DFT results

[HSE06 ΔSCF on r²SCAN geometries] amorphous In-Ga oxide (In:Ga = 2:1), O atom (of those within 4 Å) whose 1s level changes most at an O vacancy (charge +2) (remark: not checked against measurements; a learned potential made the glass; without the cell's charged background, about 0.2 eV higher per unit of positive charge; some sites aren't minima in HSE06; some sites include a lasting rearrangement of the glass): O 1s core-level binding energy shift relative to the O average in the defect-free film, averaged over the 6 sites bonded to 3 In and 1 Ga = 0.13 eV, O 1s core-level binding energy shift relative to the O average in the defect-free film, averaged over the 4 sites bonded to 1 In and 2 Ga = 0.66 eV
[r²SCAN ΔSCF] a-In-Ga-O (cation ratio In:Ga = 1:5), O atom (neighbours Ga at 1.84 Å (which has 4 O), In at 2.13 Å (5 O), In at 2.18 Å (6 O); 2.51 Å from the defect) at an O vacancy (charge 0; the missing O was bonded to 1 In and 2 Ga; nearest metals Ga at 1.5 Å, Ga at 1.7 Å, In at 2.2 Å, Ga at 3.5 Å and Ga at 3.6 Å) (remark: not checked against measurements; a learned potential made the glass): O 1s XPS binding energy shift vs. the mean over O atoms in the defect-free film = -0.03 eV
[PBEsol ΔSCF on HSE06 geometries] polar-oriented GaN with SiO2 overlayers, O atom (bonded to 3 Si at 1.76 to 1.79 Å; 2.4 Å from the defect's centre; 1.3 Å into the amorphous SiO2 from the interface at the N face (000-1) of GaN) at an O vacancy (charge +2; 2.7 Å into the amorphous SiO2 from the interface at the N face (000-1) of GaN) in a stack (remark: atoms' shifts narrowly missed their lab check; one small model of the interface): O 1s CLS vs. the same atom with the defect absent = 2.62 eV, initial-state term of ΔEB(O 1s) relative to the same atom in the defect-free model = 2.92 eV, O 1s ΔBE, final-state part (with defect minus without, same atom) = -0.30 eV
[HSE06 ΔSCF] HfO2/SiO2 on Si(110), O atom (bonded to 1 H at 0.98 Å and 2 Si at 1.73 to 1.86 Å; bonded to the added H; 0.8 Å into the amorphous SiO2 from the Si/SiO2 interface at the channel's lower face) at interstitial H (charge +1; 1.5 Å into the amorphous SiO2 from the Si/SiO2 interface at the channel's lower face) in a stack (remark: atoms' shifts narrowly missed their lab check; one small model of the interface): EB(O 1s) − mean EB(O 1s, interior of defect-free a-SiO2 on the upper channel face) = 2.41 eV
[HSE06 ΔSCF on r²SCAN geometries] a-Ga-Zn-O (cation ratio Ga:Zn = 1:1), O atom (neighbours Ga at 1.87 Å (which has 3 O), Zn at 1.91 Å (4 O), Zn at 1.96 Å (4 O); 2.74 Å from the defect) at an O vacancy holding one H (charge -1; as H on metal; the missing O was bonded to 2 Ga and 1 Zn; nearest metals Zn at 1.7 Å, Ga at 1.7 Å, Ga at 2.1 Å, Zn at 3.4 Å and Ga at 3.5 Å) (remark: not checked against measurements; a learned potential made the glass; metals trap two of the electrons; without the cell's charged background, about 0.2 eV higher per unit of positive charge): O 1s XPS binding energy shift vs. the mean over O atoms in the defect-free film = -0.88 eV
[HSE06 ΔSCF on r²SCAN geometries] amorphous In-Ga-Zn oxide (In:Ga:Zn = 3:1:2), hydroxyl's O at an O vacancy holding two H (charge +2) (remark: a learned potential made the glass; without the cell's charged background, about 0.2 eV higher per unit of positive charge; some sites include a lasting rearrangement of the glass): mean O 1s core-level binding-energy shift over 7 sites (relative to the O mean in the defect-free film) = 1.48 eV, XPS binding-energy shift of O 1s from the oxygen average in the defect-free film (lowest value among 7 sites) = 1.20 eV, O 1s core-level binding energy shift relative to the O average in the defect-free film (maximum over 7 sites) = 2.17 eV
[HSE06 ΔSCF on r²SCAN geometries] a-In-Ga-O (cation ratio In:Ga = 1:1), O atom (neighbours Ga at 1.87 Å (which has 5 O), In at 2.13 Å (6 O), In at 2.20 Å (6 O), In at 2.31 Å (6 O)), defect-free, melt-quenched sample 7 (remark: not checked against measurements; a learned potential made the glass): O 1s XPS binding energy shift vs. the mean over O atoms in the defect-free film = -0.11 eV
[r²SCAN ΔSCF on HSE06 geometries] HfO2/Si(001) interface, O atom (bonded to 3 Hf at 1.98 to 2.27 Å; 3.7 Å from the defect's centre; 2.1 Å into the amorphous HfO2 from the interface) at an O vacancy (charge +2; 2.7 Å into the amorphous HfO2 from the interface) in a stack (remark: atoms' shifts narrowly missed their lab check; one small model of the interface; includes a wider rearrangement of the stack; atoms move off their sites): O 1s CLS vs. the same atom with the defect absent = 0.60 eV
[HSE06 ΔSCF on r²SCAN geometries] a-In-Zn-O (cation ratio In:Zn = 1:5), O atom (neighbours Zn at 1.95 Å (which has 4 O), Zn at 1.96 Å (4 O), Zn at 2.15 Å (4 O), In at 2.18 Å (6 O); 2.9 Å from the defect) at an O vacancy holding one H (charge +1; as H on metal; the missing O was bonded to 2 In and 2 Zn; nearest metals Zn at 2.0 Å, Zn at 2.0 Å, In at 2.2 Å, In at 2.9 Å and Zn at 3.2 Å) (remark: not checked against measurements; a learned potential made the glass; without the cell's charged background, about 0.2 eV higher per unit of positive charge): O 1s XPS binding energy shift vs. the mean over O atoms in the defect-free film = 0.04 eV
[HSE06 ΔSCF on r²SCAN+rVV10 geometries] bare zinc-blende ZnS(110), O atom (bonded to C, and to Zn of the surface) of intact adsorbed acetic acid, adsorption density 0.82 nm⁻² (remark: not checked against measurements): ΔBE(O 1s) vs. O bonded to C in AcOH(g) = -0.14 eV
[HSE06 ΔSCF] Al2O3 on 4H-SiC(0001), O atom (bonded to 3 Al at 1.81 to 1.96 Å; 4.8 Å from the defect's centre; 4.0 Å into the amorphous Al2O3 from the interface at the C face (000-1) of 4H-SiC) at an O vacancy (charge 0; 1.8 Å into the amorphous Al2O3 from the interface at the C face (000-1) of 4H-SiC) in a stack (remark: atoms' shifts narrowly missed their lab check; one small model of the interface): O 1s CLS vs. the same atom with the defect absent = 0.10 eV
[r²SCAN ΔSCF] amorphous InGaZnO_x (In/Ga/Zn molar ratio 1/4/1), hydroxyl's O at interstitial H (charge -1; with two electrons trapped on metals) (remark: a learned potential made the glass; without the cell's charged background, about 0.2 eV higher per unit of positive charge; some sites may ionize in a larger cell; some sites aren't minima in HSE06; most sites include a lasting rearrangement of the glass; most sites are probably less stable than at charge +1): mean O 1s core-level binding-energy shift over 34 sites (relative to the O mean in the defect-free film) = 0.99 eV, XPS binding-energy shift of O 1s from the oxygen average in the defect-free film (lowest value among 34 sites) = -0.26 eV, O 1s core-level binding energy shift relative to the O average in the defect-free film (maximum over 34 sites) = 1.87 eV, mean O 1s core-level binding-energy shift over the 7 sites bonded to 2 Ga (relative to the O mean in the defect-free film) = 1.23 eV, O 1s core-level binding energy shift relative to the O average in the defect-free film, averaged over the 7 sites bonded to 1 In and 1 Ga = 0.87 eV, O 1s core-level binding energy shift relative to the O average in the defect-free film, averaged over the 4 sites bonded to 1 In and 2 Ga = 1.14 eV